Crystal	Symmetry	System	expt.	Theory	Result
indium trifluoride (InF₃)	R3̄c	-	density 4.39 g/cm³ (hexagonal, 298 K), cohesive energy 4.31 eV per atom (heats of formation)	DFT (r2SCAN)	calculated density 4.83 g cm⁻³; formation energy with respect to competing phases -919 meV/atom; E_coh 4.06 eV atom⁻¹
NdMoO₄Br	P1̄	(100) slab	-	DFT (r2SCAN)	surface energy 0.33 J/m^2
YTi2O5	Pmn21	-	-	r2SCAN+U	E_form -3.44 eV atom⁻¹
α-quartz beryllium difluoride	-	-	-	DFT (r2SCAN)	shear modulus 25 GPa; elastic modulus 56 GPa
HgCd₃	P6₃/mmc	-	HgCd3 (phase not stated): formation enthalpy -0.74 kcal/mol	DFT (r2SCAN)	E_form 0.01 eV atom⁻¹
Ti₂VMo₂	I4mm	-	-	DFT (r2SCAN)	E_form -0.04 eV atom⁻¹
CuAu-ordered GaAlN₂	P4̄m2	-	-	a fit to the RPA's screening (on r2SCAN's bands)	inverse screening length μ 1.41 Å⁻¹
D019 lanthanum trialuminide	-	-	-	DFT (r2SCAN)	shear modulus 43 GPa; elastic modulus 105 GPa
RbSn₃As₃	Pnma	-	-	r2SCAN+rVV10	phononic thermal conductivity κph parallel to the crystallographic a axis at room temperature from the BTE at the r2SCAN level 0.89 W/m·K; κph(300 K) parallel to b from the Peierls–Boltzmann equation at the r²SCAN level 3.50 W/m·K; lattice thermal conductivity along the c axis at room temperature (BTE, r2SCAN) 0.45 W/m·K; phonon mean free path at 50% cumulative lattice thermal conductivity at room temperature (BTE, r2SCAN) 18.4 nm; mean κ_lat at room temperature with no phonon–isotope scattering (r2SCAN phonon BTE) 1.65 W/m·K; four-phonon (4ph) share of scattering among the phonons responsible for heat transport at room temperature from the Peierls–Boltzmann equation in r2SCAN 11.8 %
Ruddlesden-Popper bilayer calcium ruthenate	-	-	-	DFT (r2SCAN)	E_form -2.26 eV atom⁻¹
Mg₂TeSe	R3m	temperature: 300	-	DFT (PBEsol)	κL along the c axis at room temperature from the phonon BTE with PBEsol 7.32 W/m·K
RbMo₃Cl₇	C2/c	-	-	r2SCAN+U+rVV10	bulk modulus B0 13 GPa